DFT results

When cubic Fe₂CoGe (space group F-43m, No. 216) (-1% biaxial strain in the (110) plane) is calculated with GGA-PBEsol, the crystallographic density Dx is 9.152 g/cm3, the mean nearest-neighbour (NN) spacing is 2.414 Å, the minimum first-shell distance around Co is 2.413 Å, the longest Co bond length in the first coordination shell is 2.445 Å and the lattice strain Δd/d0 of the (110) planes is 0.806 %.